Computed values

When VPtNi(010) (No. 44) (5.5 Å film) is calculated with PBEsol (remark: doubtful: it includes the strain energy of another functional's geometry), the surface energy γ is 3.1 J/m².